Q: What does DFT (PBEsol) give for La [No. 225]?
A: The mean surface energy of the equilibrium shape is 0.76 J/m², the share of the equilibrium shape on its main form of face is 53 %, the flatness of the equilibrium shape is 1, the elongation of the equilibrium shape is 1, the sphericity of the equilibrium shape is 0.93 and the formation energy of a 5 nm particle is 0.269 eV per atom.

Task: estimate the optB86b-vdW result for NaLi5MgTe4 [C2/c].
Answer: density 3.39 g/cm³

Task: estimate the r²SCAN+rVV10 result for the (0 6 1) face of TlO2H [No. 36].
Answer: surface energy 0.66 J/m²

Q: What does r2SCAN meta-GGA give for BiY2Ba2RaLi3O9 [No. 20]?
A: The energy of formation is -2.67 eV per atom.

Task: estimate the r2SCAN meta-GGA result for the (10-10) face of Ga7Hf10 [No. 162].
Answer: surface energy 1.86 J/m²

Task: estimate the r²SCAN+U result for MoW2Fe2O12 [No. 2].
Answer: swelling on filling with Li -3.8 %, mean voltage on filling with Li 2.91 V, energy above rivals once filled with Li 54 meV per atom, Li atoms taken up per formula unit 1 and mean binding energy of Li in the voids 2.91 eV

In the lab, WS2 (P63/mmc) shows a Young's modulus of 302.4 GPa (monolayer).
Q: What does r²SCAN+D4 give for 2H-WS2?
A: The shear modulus is 41 GPa and the Young's modulus is 100 GPa.

Task: estimate the a fit to the RPA's screening (on r²SCAN's bands) result for Ba4LiSbTe3 [No. 156].
Answer: inverse range of the screening 1.13 Å⁻¹

Task: estimate the RPBE result for the (1 0 0) face of SnSc2Y2SiO [No. 12].
Answer: adsorption energy of N by RPBE -1.08 eV

Task: estimate the HSE06 hybrid DFT result for Ga2TaSbO8 [Pc].
Answer: calculated least direct gap 4.03 eV and calculated band gap with spin-orbit coupling 4.04 eV

When V3Si (Cr3Si type, Pm-3n) is measured, the density is 5.69 g/cm³.
Q: What does r2SCAN meta-GGA give for V3Si [No. 86]?
A: The density is 5.62 g/cm³, the energy above competing phases is 126 meV/atom, the cohesive energy is 5.05 eV/atom and the states at Fermi level is 0.66 per eV per atom.

Q: What does HSE06 hybrid DFT give for Al2ZnTe4 [No. 113]?
A: The energy of formation is -0.59 eV per atom.

Q: What does r2SCAN meta-GGA give for W3VC2 [No. 7]?
A: The shear modulus is 171 GPa and the Young's modulus is 438 GPa.

Task: estimate the HSE06 hybrid DFT result for GaIn3Se3 [No. 58].
Answer: calculated band gap 0.76 eV

Q: What does r2SCAN meta-GGA give for the (0001) face of KBe2BO3F2 [No. 155] (alternative slab cut) (remark: may be polar)?
A: The surface energy is 1.80 J/m².

Q: What does r2SCAN meta-GGA give for the (0 1 0) face of Cr3BO6 [No. 62]?
A: The surface energy is 1.82 J/m².

Q: What does r2SCAN meta-GGA give for Ti4Sn2O9 [P321]?
A: The shear modulus is 30 GPa and the Young's modulus is 69 GPa.

Q: What does r2SCAN meta-GGA give for Sc8BaAs4Se6 [No. 10]?
A: The volume is 23.6 Å³ per atom.

Q: What does HSE06 hybrid DFT give for Lu4CaNaRbO8 [No. 36]?
A: The calculated least direct gap is 4.68 eV.

Task: estimate the r2SCAN meta-GGA result for SnCa6O8 [No. 225].
Answer: electronic permittivity by r2SCAN 3.34

Task: estimate the DD-RSH-CAM with spin-orbit coupling result for CsSnIO6 [P312].
Answer: calculated excess of the least direct gap over the band gap by DD-RSH-CAM 0.16 eV

Task: estimate the r²SCAN+rVV10 result for ZnNH2F [No. 24].
Answer: shear modulus 13 GPa and Young's modulus 34 GPa

Task: estimate the r²SCAN+rVV10 result for RuSbI [No. 198].
Answer: density 8.53 g/cm³, energy above competing phases 185 meV/atom and cohesive energy 3.72 eV/atom

Q: What does r²SCAN+rVV10 give for Cd2TeSe [No. 115]?
A: The bulk modulus is 48 GPa.

Q: What does DFT (PBEsol) give for Al2Ag6Re [No. 139]?
A: The volume is 15.9 Å³ per atom.

Q: What does r2SCAN meta-GGA give for WHfC2 [No. 160]?
A: The energy of formation is -0.52 eV per atom.

Q: What does r2SCAN meta-GGA give for La9O20 [No. 8] (remark: the magnetic order is undecided)?
A: The net moment is 0.03 μB per atom.

Task: estimate the r2SCAN meta-GGA result for BeIrZr [No. 189].
Answer: density 11.22 g/cm³, cohesive energy 6.38 eV/atom and states at Fermi level 0.457 per eV per atom

Task: estimate the r²SCAN+rVV10 result for Ba2BiAlS5 [Pnma].
Answer: energy of formation -1.68 eV per atom

Q: What does r2SCAN meta-GGA give for Y2ZnSe4 [R-3m]?
A: The energy of formation is -1.77 eV per atom.

Measurements on BN (hexagonal, P63/mmc) find a formation enthalpy of -60.2 kcal/mol, or -1.31 eV/atom (298 K, fluorine combustion calorimetry).
Q: What does HSE06 hybrid DFT give for BN [No. 160]?
A: The energy of formation is -1.28 eV per atom.

Q: What does r²SCAN+rVV10 give for InPtTe [No. 166]?
A: The net moment is 0.00 μB per atom.